Simulation summary

With r2SCAN, we obtain for Pt2Ta in Immm (at 3 GPa) a minimum optical phonon frequency ω_min at the Γ point (imaginary modes negative) of 110.2 cm-1.